Calculated properties

PET-OMat-S (machine-learned potential) predicts that IrRhCdGa (F4̄3m) (remark: without LO-TO splitting) has a highest phonon wavenumber at q = 0 (without LO–TO splitting) of 201 cm-1.

PBEsol predicts that HfZr₂GeO₈ (P2/m) (remark: without LO-TO splitting) has a highest phonon wavenumber at q = 0 (without LO–TO splitting) of 784 cm-1.

PBEsol gives Mg₂SnS₃O (Cm) (remark: without LO-TO splitting) a highest phonon wavenumber at q = 0 (without LO–TO splitting) of 558 cm-1.

MACE-MPA-0 (machine-learned potential) gives PtCo₂Al (I4̄m2) (remark: without LO-TO splitting) a highest phonon wavenumber at q = 0 (without LO–TO splitting) of 290 cm-1.

MACE-MPA-0 (machine-learned potential) predicts that HfAuAl (P6̄m2) (remark: without LO-TO splitting) has a highest phonon wavenumber at q = 0 (without LO–TO splitting) of 327 cm-1.

r2SCAN gives LaMnSi (P4/nmm) (remark: doubtful: it relaxed to a cell whose proportions differ from the given one's by over 8%; without LO-TO splitting) a highest phonon wavenumber at q = 0 (without LO–TO splitting) of 278 cm-1.

PBEsol gives Al₅P₃As₂ (C2) (cell parameters taken from Ga₅P₃As₂) (remark: without LO-TO splitting) a highest phonon wavenumber at q = 0 (without LO–TO splitting) of 435 cm-1.

r2SCAN predicts that SrAg2Ga (R-3m) (remark: without LO-TO splitting) has a highest phonon wavenumber at q = 0 (without LO–TO splitting) of 166 cm-1.

r2SCAN predicts that KNaZnO₂ (C2/c) (remark: without LO-TO splitting) has a highest phonon wavenumber at q = 0 (without LO–TO splitting) of 540 cm-1.

PBEsol gives CsScCdBr₆ (P312) (remark: without LO-TO splitting) a highest phonon wavenumber at q = 0 (without LO–TO splitting) of 253 cm-1.

r2SCAN gives Li₂Ba₂ZrS₅ (C2/m) ((001)-plane biaxial strain: -0.5%) (remark: without LO-TO splitting) a highest phonon wavenumber at q = 0 (without LO–TO splitting) of 458 cm-1.

PET-OMAD-S (machine-learned potential) predicts that Ga₄AlSb₅ (I4̄) (remark: without LO-TO splitting) has a highest phonon wavenumber at q = 0 (without LO–TO splitting) of 301 cm-1.

r2SCAN gives Tl₂Ga₂AlN₅ (R3m) (remark: without LO-TO splitting) a highest phonon wavenumber at q = 0 (without LO–TO splitting) of 753 cm-1.

PBEsol predicts that Cs3PS3 (R3m) (remark: without LO-TO splitting) has a highest phonon wavenumber at q = 0 (without LO–TO splitting) of 440 cm-1.

PBEsol gives Ta₅VN₆ (P6̄) (remark: without LO-TO splitting) a highest phonon wavenumber at q = 0 (without LO–TO splitting) of 725 cm-1.

r2SCAN+D3(BJ)-ATM predicts that Zr₂TiS₃H₃Cl₃ (Cm) (remark: without LO-TO splitting) has a highest phonon wavenumber at q = 0 (without LO–TO splitting) of 1416 cm-1.